{"compound": "Ca2NI", "space_group": "P63/mmc", "system": "neutral I vacancy, 32-atom cell", "method": "LDA", "remark": "doubtful", "total spin magnetic moment of the cell [Bohr magnetons]": 0.000, "maximum local spin moment [Bohr magnetons]": 0.000}